DFT results

According to r2SCAN, Mo-decorated Σ5 (310)[001] symmetric tilt GB in face-centred cubic Cu (solute in place of Cu, solute density per area 1.24 nm⁻²) has a d_min(Mo-Cu) of 2.65 Å, a q_Bader(Mo solute) of 0.68 e and an increase in normal expansion over the pure, solute-free grain boundary of 0.04 Å.